Within N12-SX, rhombohedral BiBa₂SbO₆ (remark: doubtful: it includes the strain energy of another functional's geometry) is found to have a mixing energy relative to BaBiO₃ and BaSbO₃ in the R3̄ structure of -145.3 meV per atom.